Simulation summary

[DFT-PBEsol] lanthanum cobalt nickel arsenide LaCoNiAs2 (space group I-4m2, No. 119), -3% axial strain along [001] at fixed cross-section: density of states within about 0.2 eV of the Fermi level = 0.837 states/eV per atom, spin polarisation near the Fermi level = -39.37 %, largest spin moment on one atom = 0.421 μB, energy relative to the unstrained cell = 6.572 meV/atom, uniaxial stress, positive in tension = -4.782 GPa
[LDA (VWN)] SiTe (space group Cmc2_1, No. 36), -3% biaxial strain in (010), no Poisson relaxation: calculated band gap = 0.15 eV [measured: unstrained SiTe (amorphous): optical gap = 1.24 eV (mobility edge to mobility edge transition, pump-probe reflectivity)]